Calculated properties

CaAlGeH (R$\bar{3}$m, no. 166) by r2SCAN+rVV10 → cell volume per atom 19 Å3/atom
Be$_{2}$NbN$_{3}$ (P6$_{1}$22, no. 178) by r2SCAN → ρ$_{calc}$ 4.42 g/cm^3, E$_{compound}$ − E$_{competing}$ phases 29 meV atom⁻¹, energy of cohesion 5.86 eV atom⁻¹
Li$_{6}$Rh$_{2}$Sn (P6/mmm, no. 191) by r2SCAN → cell volume per atom 14 Å3/atom
Co$_{3}$OF$_{5}$ (P2$_{1}$/m, no. 11) by r2SCAN → largest atomic magnetic moment 2.71 Bohr magnetons, spontaneous magnetization 0.00 T, magnetic energy difference ΔE = E$_{other}$ − E$_{FM}$ (lowest-energy other order) -31 meV per magnetic atom
Ta2Mo3B4 (Pmmn), no spin by PBE → cell volume per atom 11 Å3/atom
CsK$_{2}$RhF$_{6}$ (R3m, no. 160) by r2SCAN → cell volume per atom 18 Å3/atom
IrAsBr (P$\bar{3}$m1, no. 164) by HSE06 → calculated smallest direct gap 2.35 eV
KCu$_{2}$ZnH$_{5}$ (I4/mcm, no. 140) by r2SCAN → cell volume per atom 11 Å3/atom
CoPt$_{3}$O$_{6}$ (Cmmm, no. 65) by HSE06 → enthalpy of formation -0.7 eV atom⁻¹
AcPtGe (P$\bar{6}$m2, no. 187) by r2SCAN → cell volume per atom 25 Å3/atom
VWB$_{2}$ (Amm2, no. 38) by r2SCAN → ρ$_{calc}$ 11.02 g/cm^3, energy of cohesion 6.95 eV atom⁻¹, N(E$_{F}$) 0.42 per eV per atom
TlCaI3 (Cmcm), gap: HSE06, wavelength: 589, thickness: 500 by r2SCAN+rVV10 with independent particles and HSE06's gap, at 589 nm → refractive index at 589 nm (for photon energies below the direct gap) 2.23, birefringence Δn at 589 nm for a photon energy below the direct gap 0.025